Computed values

C6H4Cl2N2Ni [Pnma] was studied in r2SCAN+rVV10 shifted to the HSE06 gap, where its refractive index n_a at 589 nm equals 1.85, its index of refraction for b-polarized light (589 nm) equals 1.66 and its n_c(589 nm) equals 2.01.

Within r2SCAN+rVV10 shifted to the HSE06 gap, C₄H₁₀N₁₂O₈ [C2/c, monoclinic] is found to have a n (λ = 589 nm, E at 19° to c) of 1.68, an index of refraction for b-polarized light (589 nm) of 1.75 and a RI at 589 nm (vibration direction 17° from a) of 1.84.

SrCI [C2/m, monoclinic] was studied in r2SCAN+rVV10 shifted to the HSE06 gap, where its RI at 589 nm (vibration direction 33° from a) equals 1.89, its n (λ = 589 nm, E at 34° to c) equals 1.93 and its index of refraction for b-polarized light (589 nm) equals 2.03.

NaAg₂LaCl₆ [R3̄, rhombohedral] was studied in r2SCAN+rVV10 shifted to the HSE06 gap, where its real part of the refractive index at 589 nm with the electric field perpendicular to c equals 1.84 and its n_c(589 nm) equals 1.80.

Within r2SCAN+rVV10 shifted to the HSE06 gap, K3CeDy3Se8 [R-3m] is found to have a real part of the refractive index at 589 nm with the electric field perpendicular to c of 2.66 and a n_c(589 nm) of 2.27.

KMgNpTe₃ [P2₁/m, monoclinic] was studied in r2SCAN+rVV10 shifted to the HSE06 gap, where its n (λ = 589 nm, E at 16° to c) equals 2.53, its index of refraction for b-polarized light (589 nm) equals 2.88 and its RI at 589 nm (vibration direction 31° from a) equals 2.94.

Within r2SCAN+U shifted to the HSE06 gap, Y₂MgNiO₆ [P2₁/c, monoclinic] is found to have a n (λ = 589 nm, E at 53° to c) of 2.45, a RI at 589 nm (vibration direction 18° from a) of 2.48 and an index of refraction for b-polarized light (589 nm) of 2.50.

Within r2SCAN shifted to the HSE06 gap, FrOsF₆ [R3̄m, rhombohedral] is found to have a real part of the refractive index at 589 nm with the electric field perpendicular to c of 1.58 and a n_c(589 nm) of 1.59.

RbAgPb₂Br₆ [R3, rhombohedral] was studied in r2SCAN shifted to the HSE06 gap with spin–orbit coupling, where its real part of the refractive index at 589 nm with the electric field perpendicular to c equals 2.35 and its n_c(589 nm) equals 2.34.

Within r2SCAN+rVV10 shifted to the HSE06 gap, PbSCl [C2/m, monoclinic] is found to have an index of refraction for b-polarized light (589 nm) of 2.59, a n(589 nm, E ⊥ ab) of 2.59 and a refractive index n_a at 589 nm of 2.81.

Within r2SCAN shifted to the HSE06 gap, Mg₂(BO₃)F [Pnma, orthorhombic] is found to have a refractive index n_a at 589 nm of 1.59, an index of refraction for b-polarized light (589 nm) of 1.55 and a n_c(589 nm) of 1.59.

MgMnO₃ ilmenite was studied in r2SCAN+U shifted to the HSE06 gap, where its real part of the refractive index at 589 nm with the electric field perpendicular to c equals 2.37 and its n_c(589 nm) equals 2.25.

Experiment gives PbI2 (P-3m1) a refractive index of 2.8 (at 589 nm, in the basal plane) and a refractive index of 2.13 (at 589 nm, along c). 4H-lead iodide [P6₃mc, hexagonal] was studied in r2SCAN+rVV10 shifted to the HSE06 gap, where its real part of the refractive index at 589 nm with the electric field perpendicular to c equals 2.67 and its n_c(589 nm) equals 2.61.

Within r2SCAN+U shifted to the HSE06 gap, MnFeTi₂O₆ [P1, triclinic] is found to have a principal refractive index at 589 nm (axis nearly normal to the ab plane) of 2.35, a refractive index n at 29° from [010] (λ = 589 nm) of 2.49 and a RI at 589 nm (vibration direction 3° from a) of 2.50.

Zn₂(O₂)F₄ [Cm, monoclinic] was studied in r2SCAN+rVV10 shifted to the HSE06 gap, where its RI at 589 nm (vibration direction 34° from a) equals 1.46, its refractive index n at 30° from [010] (λ = 589 nm) equals 1.48 and its n (λ = 589 nm, E at 24° to c) equals 1.52.

Within r2SCAN+U shifted to the HSE06 gap, Mg(VO)4(PO4)4 [P1] is found to have a n (λ = 589 nm, E at 32° to c) of 1.83, a RI at 589 nm (vibration direction 5° from a) of 1.99 and a refractive index n at 54° from [010] (λ = 589 nm) of 2.12.

MgCoCl4 [P2/m] was studied in r2SCAN+U+rVV10 shifted to the HSE06 gap, where its n_c(589 nm) equals 1.78, its refractive index n_a at 589 nm equals 1.83 and its index of refraction for b-polarized light (589 nm) equals 1.83.

Li₃Ag₃ZnF₈ [R3̄m, rhombohedral] was studied in r2SCAN shifted to the HSE06 gap, where its real part of the refractive index at 589 nm with the electric field perpendicular to c equals 1.65 and its n_c(589 nm) equals 1.64.

Within r2SCAN shifted to the HSE06 gap with spin–orbit coupling, RaSrBiAt [R3m, rhombohedral] is found to have a real part of the refractive index at 589 nm with the electric field perpendicular to c of 2.77 and a n_c(589 nm) of 3.19.

SrMg3TiN4 [Cm] was studied in r2SCAN shifted to the HSE06 gap, where its index of refraction for b-polarized light (589 nm) equals 2.38, its n(589 nm, E ⊥ ab) equals 2.44 and its refractive index n_a at 589 nm equals 2.51.

Within r2SCAN+rVV10 shifted to the HSE06 gap, C₁₂H₁₆Cs₂N₁₂O₁₆Zn [C2/m, monoclinic] is found to have a n (λ = 589 nm, E at 21° to c) of 1.46, an index of refraction for b-polarized light (589 nm) of 1.77 and a RI at 589 nm (vibration direction 35° from a) of 1.80.

Rb₂CdP₂S₆ [P2₁/c, monoclinic] was studied in r2SCAN+rVV10 shifted to the HSE06 gap, where its principal refractive index at 589 nm (axis nearly normal to the ab plane) equals 2.11, its index of refraction for b-polarized light (589 nm) equals 2.18 and its RI at 589 nm (vibration direction 10° from a) equals 2.29.

Within r2SCAN+rVV10 shifted to the HSE06 gap, CsLi2AcSb2 [P-3m1] is found to have a real part of the refractive index at 589 nm with the electric field perpendicular to c of 4.43 and a n_c(589 nm) of 3.52.

Within r2SCAN shifted to the HSE06 gap, CaCuO₂ [P2₁/c, monoclinic] is found to have a refractive index n_a at 589 nm of 1.92, an index of refraction for b-polarized light (589 nm) of 2.40 and a n(589 nm, E ⊥ ab) of 2.47.

BiGaRuO6 [P42nm] was studied in r2SCAN shifted to the HSE06 gap, where its real part of the refractive index at 589 nm with the electric field perpendicular to c equals 2.97 and its n_c(589 nm) equals 2.29.

Within r2SCAN shifted to the HSE06 gap, Ba₃Sb₂O₈ [R3̄m, rhombohedral] is found to have a real part of the refractive index at 589 nm with the electric field perpendicular to c of 1.87 and a n_c(589 nm) of 1.90.

Within r2SCAN+U shifted to the HSE06 gap, Fe₃V₂W(PO₄)₆ [R3, rhombohedral] is found to have a real part of the refractive index at 589 nm with the electric field perpendicular to c of 1.76 and a n_c(589 nm) of 1.14.

Within r2SCAN+rVV10 shifted to the HSE06 gap, Pb₃Sb₂Te₂S₄ [R3̄m, rhombohedral] is found to have a real part of the refractive index at 589 nm with the electric field perpendicular to c of 5.95 and a n_c(589 nm) of 5.41.

RbCl₄F [C2/c, monoclinic] was studied in r2SCAN+rVV10 shifted to the HSE06 gap, where its n (λ = 589 nm, E at 33° to c) equals 1.51, its index of refraction for b-polarized light (589 nm) equals 1.96 and its RI at 589 nm (vibration direction 39° from a) equals 2.04.

Within r2SCAN+rVV10 shifted to the HSE06 gap, Rb2YbMgAs2 [P-4m2] is found to have a real part of the refractive index at 589 nm with the electric field perpendicular to c of 2.73 and a n_c(589 nm) of 2.71.

DyHoGeCl₂ [P3m1, trigonal] was studied in r2SCAN+rVV10 shifted to the HSE06 gap, where its real part of the refractive index at 589 nm with the electric field perpendicular to c equals 2.12 and its n_c(589 nm) equals 3.15.

SrSi₆N₈ [Imm2, orthorhombic] was studied in r2SCAN shifted to the HSE06 gap, where its refractive index n_a at 589 nm equals 2.05, its index of refraction for b-polarized light (589 nm) equals 2.05 and its n_c(589 nm) equals 2.09.